Simulation summary

GGA-PBEsol gives the W2Ca3N6(101) surface (space group I4/mmm, No. 139) (7.6 Å slab) an ionization potential of 4.38 eV.
TASK gives the ordered HgS0.5Se0.5(110) surface (space group I-42d, No. 122) (8.5 Å slab) an electron affinity of 4.30 eV.
GGA-PBEsol gives Al substituting for Si (site 4 of 4) in Ti3Si4C7 (space group R3m) (25% Al) a calculated gap between filled and empty levels of 0.000 eV.
PET-MAD-S 1.6 (machine-learned potential) gives Cl replacing S (site 1 of 2) in Pt3SnS4Se4 (space group P-3m1, No. 164) (1/16 substitution) (remark: doubtful: it includes the strain energy of another functional's geometry) a substitution energy of 0.41 eV.